[LDA (CP2K, on a learned potential's structure)] Σ3 (110) twist boundary in copper with interstitial oxygen at position 1: area-specific resistance = 0.601 fΩ m²
[the mean of r2SCAN and BEEF-vdW] O* on the Ni monolayer of Ni/Pd/Pt(111) with -2.5% applied strain: O adsorption energy at 1/4 ML coverage = -2.97 eV, ν(O–surface) at 1/4 ML coverage = 393 cm^-1, energy to exchange the top two layers with adsorbed oxygen = 0.57 eV atom⁻¹
[HSE06 + spin-orbit coupling] In dopant occupying Si site 2 in layer 2 of an amorphous Ti0.50(Si,Ge)0.50 contact to Si0.5Ge0.5 (2 Ge and 2 Si nearest neighbors, sample 3): E_seg (bulk → site) = -1.16 eV, change in electron Schottky barrier height = 0.180 eV
[PET-MAD (a learned potential, unrelaxed)] P-doped a-Ti0.50(Si,Ge)0.50/Si0.5Ge0.5 junction (dopant in place of Ge at film site 3, adjacent to 5 Ti and 2 Ge, sample 3): E_seg (bulk → site) = -1.08 eV
[HSE06 + spin-orbit coupling] As for Si in plane 1 (site 7, with 1 Ti and 3 Si as neighbours) at a contact of amorphous Ti0.50Si0.50 on Si, wide sample 5: E_seg (bulk → site) = -0.7 eV, change in electron Schottky barrier height = -0.085 eV
[DFT (r2SCAN)] Σ = 19 (331) iridium grain boundary with a substitutional fluorine solute on the expanded site: segregation energy per defect = -2.74 eV, grain boundary excess energy = -1.29 J m-2, grain-boundary free volume = 1.17 Å, area-specific resistance = 1.040 fΩ m²
[HSE06 + spin-orbit coupling] B replacing Ge on the amorphous side of the Ti0.50(Si,Ge)0.50/Si0.5Ge0.5 contact (site 24 of wide sample 6, 7-fold Ti coordination): E_seg (bulk → site) = 0.27 eV, change in electron Schottky barrier height = -0.074 eV
[HSE06 (VASP, free layers: 3, k points: 12, layers: 6)] oxygen on the (0001) face of rhenium subjected to +6.5% strain: O adsorption energy at 1/4 ML coverage = -4.02 eV, work-function change Δφ at 1/4 monolayer = 0.12 eV
[r2SCAN (our DFT code, on a learned potential's structure, mesh ang: 32)] (11-23) grain boundary in Ru with interstitial C at site 2: segregation energy per defect = -1.26 eV
[r2SCAN (our DFT code, on a learned potential's structure, mesh ang: 32)] a Σ5(210) grain boundary in Ir with Cl for its tight atom: segregation energy per defect = -1.17 eV
[r2SCAN (VASP, on a learned potential's structure, cutoff ev: 450, mesh ang: 32)] Σ3(112) Cu grain boundary co-doped with S at interstitial position 1 and O on the small-volume Cu site: segregation energy per defect = -0.7 eV
[r2SCAN (VASP)] O/Rh(111) system after a total O2 exposure of 530 L at T = 300 K: differential adsorption energy ΔE_diff of the last O adatoms = -1.55 eV, average adsorption energy per O atom = -1.85 eV